DFT results

Formula	Space group	System	Method	Remark	Result
C	Fd-3m	Mg on C's site next to a vacancy of C, net spin 1 μB at charge +1 and 0 μB at charge 0	HSE06	the spin is unsure; may be a broken-symmetry spin state; such values missed their lab check	relaxation energy (charge +1, from the geometry of charge 0) 0.12 eV; Huang Rhys factor (charge +1, from the geometry of charge 0) 1.4; effective phonon energy (charge +1, along the +1/0 configuration coordinate) 88 meV; relaxation energy (charge 0, from the geometry of charge +1) 0.13 eV; Huang Rhys factor (charge 0, from the geometry of charge +1) 1.4; effective phonon energy (charge 0, along the +1/0 configuration coordinate) 91 meV
zinc blende Si0.5Ge0.5	-	Zn on the Si site (Zn_{Si}), ordered compound, not a random alloy, M_tot(q = 0) = 2 μB, M_tot(q = -1) = 1 μB	HSE06	the spin is unsure; depends on the cell's size; such values missed their lab check	relaxation energy (charge 0, from the geometry of charge -1) 0.04 eV; Huang Rhys factor (charge 0, from the geometry of charge -1) 3.3; effective phonon energy (charge 0, along the 0/-1 configuration coordinate) 13 meV; relaxation energy (charge -1, from the geometry of charge 0) 0.06 eV; Huang Rhys factor (charge -1, from the geometry of charge 0) 3.3; effective phonon energy (charge -1, along the 0/-1 configuration coordinate) 17 meV
ordered Hf0.5Zr0.5O2	Pc	Sr on the Hf site (Sr_{Hf}), total magnetic moment 1 μB for q = +1 and 0 μB for q = 0	HSE06	the same atoms are lower as another defect; from an extrapolated curve; such values missed their lab check	relaxation energy (charge +1, from the geometry of charge 0) 1.16 eV; Huang Rhys factor (charge +1, from the geometry of charge 0) 30
alpha-quartz SiO2	P3221	C on Si's site next to Ge on Si's site, net spin 1 μB at charge -1 and 0 μB at charge -2	HISS	one charge is never the lowest (negative U); the same atoms are lower as another defect; such values missed their lab check	relaxation energy (charge -1, from the geometry of charge -2) 1.97 eV; Huang Rhys factor (charge -1, from the geometry of charge -2) 61; effective phonon energy (charge -1, along the -1/-2 configuration coordinate) 28 meV; relaxation energy (charge -2, from the geometry of charge -1) 2.07 eV; Huang Rhys factor (charge -2, from the geometry of charge -1) 70; effective phonon energy (charge -2, along the -1/-2 configuration coordinate) 26 meV
zinc telluride (ZnTe)	F-43m	Cl on the Te site (Cl_{Te}), total magnetic moment 1 μB for q = 0 and 0 μB for q = -1	DD-r2SCAN	one charge is never the lowest (negative U); such values missed their lab check	relaxation energy (charge 0, from the geometry of charge -1) 0.59 eV
wurtzite GaN	P63mc	Ca on Ga's site next to a vacancy of Ga, net spin 1 μB at charge -1 and 2 μB at charge -2, in a metastable form at charge -2	r2SCAN	one charge is never the lowest (negative U); the pair isn't bound at some charges; one charge would lose its carrier to a band; from an extrapolated curve; such values missed their lab check	relaxation energy (charge -2, from the geometry of charge -1) 0.95 eV; Huang Rhys factor (charge -2, from the geometry of charge -1) 32
diamond cubic Si	Fd-3m	Bi on Si's site next to interstitial F, net spin 0 μB at charge +2 and 1 μB at charge +1	HSE06	one charge is never the lowest (negative U); the pair isn't bound at some charges; from an extrapolated curve; such values missed their lab check	relaxation energy (charge +1, from the geometry of charge +2) 0.08 eV; Huang Rhys factor (charge +1, from the geometry of charge +2) 6.0
α-alumina	R-3c	Ni interstitial (Ni_{i}), total magnetic moment 1 μB for q = -1 and 0 μB for q = -2	r2SCAN	one charge is never the lowest (negative U); such values missed their lab check	relaxation energy (charge -1, from the geometry of charge -2) 1.84 eV
cubic scandium oxide	Ia-3	missing O atom (V_{O}), total magnetic moment 0 μB for q = 0 and 1 μB for q = -1	r2SCAN	one charge would lose its carrier to a band; such values missed their lab check	relaxation energy (charge 0, from the geometry of charge -1) 0.68 eV; Huang Rhys factor (charge 0, from the geometry of charge -1) 12; effective phonon energy (charge 0, along the 0/-1 configuration coordinate) 45 meV; effective phonon energy (charge -1, along the 0/-1 configuration coordinate) 39 meV; emission width at 0 K (hole capture at charge -1) 0.50 eV
zircon (ZrSiO4)	-	missing O atom (V_{O}), total magnetic moment 0 μB for q = +2 and 1 μB for q = +1	HISS	one charge is never the lowest (negative U); such values missed their lab check	relaxation energy (charge +2, from the geometry of charge +1) 2.87 eV; relaxation energy (charge +1, from the geometry of charge +2) 1.75 eV
4H-SiC	P63mc	S on C's site next to interstitial C, on the hexagonal site of C, net spin 1 μB at charge +1 and 0 μB at charge 0, in a metastable form at charge +1	r2SCAN	it has rearranged away from the named sites; such values missed their lab check	relaxation energy (charge +1, from the geometry of charge 0) 0.36 eV; Huang Rhys factor (charge +1, from the geometry of charge 0) 7.0; effective phonon energy (charge +1, along the +1/0 configuration coordinate) 43 meV; relaxation energy (charge 0, from the geometry of charge +1) 0.42 eV; Huang Rhys factor (charge 0, from the geometry of charge +1) 7.6; effective phonon energy (charge 0, along the +1/0 configuration coordinate) 48 meV
zinc blende gallium arsenide	-	Mo on the Ga site (Mo_{Ga}), total magnetic moment 2 μB for q = +1 and 1 μB for q = 0	HISS	the spin is unsure; such values missed their lab check	relaxation energy (charge +1, from the geometry of charge 0) 0.08 eV; Huang Rhys factor (charge +1, from the geometry of charge 0) 3.5; effective phonon energy (charge +1, along the +1/0 configuration coordinate) 21 meV; relaxation energy (charge 0, from the geometry of charge +1) 0.08 eV; Huang Rhys factor (charge 0, from the geometry of charge +1) 3.5; effective phonon energy (charge 0, along the +1/0 configuration coordinate) 21 meV
bixbyite indium oxide	Ia-3	Tc on the In site (Tc_{In}), on In bonded to 6 O at 2.19 Å on average, magnetization 2 μB per cell at charge +2 and 3 μB per cell at charge +1, not the lowest-energy form at charge +1	DD-r2SCAN	such values missed their lab check	relaxation energy (charge +2, from the geometry of charge +1) 1.12 eV; Huang Rhys factor (charge +2, from the geometry of charge +1) 26; effective phonon energy (charge +2, along the +2/+1 configuration coordinate) 40 meV; relaxation energy (charge +1, from the geometry of charge +2) 1.28 eV; Huang Rhys factor (charge +1, from the geometry of charge +2) 30; effective phonon energy (charge +1, along the +2/+1 configuration coordinate) 39 meV
diamond-cubic germanium	Fd-3m	defect pair of a substitutional As atom and a substitutional Bi atom (As_{Ge}–Bi_{Ge}), total magnetic moment 0 μB for q = +2 and 1 μB for q = +1	DD-r2SCAN	one charge is never the lowest (negative U); the pair isn't bound at some charges; such values missed their lab check	relaxation energy (charge +2, from the geometry of charge +1) 0.12 eV; Huang Rhys factor (charge +2, from the geometry of charge +1) 10; effective phonon energy (charge +2, along the +2/+1 configuration coordinate) 12 meV; effective phonon energy (charge +1, along the +2/+1 configuration coordinate) 9 meV; emission width at 0 K (hole capture at charge +1) 0.10 eV
m-hafnium oxide	-	defect pair of S on the O site and a missing O atom (S_{O}–V_{O}), O sites with 3 Hf ligands, mean bond length 2.08 Å, and 3 Hf ligands, mean bond length 2.08 Å, net spin moment 1 μB when the charge is +3 and 0 μB when it is +2, metastable geometry at charge +2	r2SCAN	it has rearranged away from the named sites; one charge is never the lowest (negative U); from an extrapolated curve; such values missed their lab check	relaxation energy (charge +3, from the geometry of charge +2) 0.88 eV; Huang Rhys factor (charge +3, from the geometry of charge +2) 25
cubic yttrium oxide	-	F on the O site (F_{O}), M_tot = 1 μ_B at q = 0, M_tot = 0 μ_B at q = -1, metastable state at q = 0	HISS	it has rearranged away from the named sites; such values missed their lab check	relaxation energy (charge 0, from the geometry of charge -1) 0.88 eV; Huang Rhys factor (charge 0, from the geometry of charge -1) 21; effective phonon energy (charge 0, along the 0/-1 configuration coordinate) 35 meV; relaxation energy (charge -1, from the geometry of charge 0) 0.85 eV; Huang Rhys factor (charge -1, from the geometry of charge 0) 20; effective phonon energy (charge -1, along the 0/-1 configuration coordinate) 35 meV